Simulation summary

CsFeF$_4$ (space group P4/nmm, #129), point defect $\mathrm{Rb_{Cs}}$ (site 2 of 2), 1 out of 4 / DFT-PBEsol (remark: not the ground state) / ΔE$_{sub}$ 0.08 eV
Sr$_2$In$_3$ (space group Fdd2, #43) / DFT-PBEsol / formation enthalpy -0.46 eV per atom
HfTi4C5 (space group R-3m), W substituting for Hf, 1 in 4 / DFT-PBEsol / electronic DOS in a window of about ±0.4 eV centered on the Fermi energy 0.189 states/eV per atom
ZrPd6Bi (space group P4/mmm) / DFT-r2SCAN / length of lattice vector a 4.044 angstrom / cell parameter along the c axis 8.135 angstrom
BaSrPtO$_3$ (space group C2/m, #12), (100) slab, 12.9 Å thick film / DFT-HSE06 / surface energy per unit area 0.54 J m⁻²
Sn$_4$GeS$_4$Se (space group Cm, #8), point defect $\mathrm{V_{Sn}}^{0}$ (site 1 of 4), 30-atom simulation cell, with respect to the elemental phases / DFT (LDA) (remark: doubtful: it includes the strain energy of another functional's geometry) / ΔE$_f$ 0.78 eV
Pt2PdGe4 (space group R-3m), (11-20) surface, 6.0 Å film / DFT-PBEsol / calculated bandgap energy 0.00 eV
KSr2Nb3O9 (space group P-3m1), Ca substituting for Sr, 1 in 4 / PET-OMat-S (machine-learned potential) / ΔE$_{sub}$ 0.38 eV
PtNi3 (space group C2/m), (010) surface, 5.2 Å film / PBEsol+DMFT / max. long-lived d moment (PM state) 0.775 μB / largest equal-time local magnetic moment of any d shell 1.056 μB / mass enhancement factor 2.788
HfIrNi$_2$Ge$_2$ (space group P4mm, #99) / SevenNet-0 (machine-learned potential) / volume 14.4 A^3/atom
TaNbMoCr (space group F$\bar{4}$3m, #216), point defect $\mathrm{Ag_{Mo}}$, 1 out of 8 / DFT-r2SCAN / electronic DOS in a window of about ±0.4 eV centered on the Fermi energy 0.856 states/eV per atom
ScSeCl (space group Pmmn, #59), sheet, 2 layers thick / DFT-r2SCAN / EA 4.56 eV
Ba$_2$PdO$_3$ (space group Immm, #71) / vdW-DF-cx / calculated bandgap energy 0.00 eV
Zr2Pt3NiSi4 (space group P-4m2), neutral Si vacancy (site 2 of 3), 40-atom cell, from the pure elements / SOGGA (remark: doubtful: it includes the strain energy of another functional's geometry) / ΔE$_f$ 2.49 eV
CeTiGe (space group I4/mmm, #139), (100) slab, 4.0 Å thick film / PBEsol+SOC / surface energy per unit area 1.54 J m⁻²
Fe$_6$BSi$_2$ (space group P31m, #157), point defect $\mathrm{Si_{Fe}}^{0}$ (14-fold site), 27-atom simulation cell, with respect to the elemental phases / N12 (remark: doubtful: it includes the strain energy of another functional's geometry) / ΔE$_f$ 0.10 eV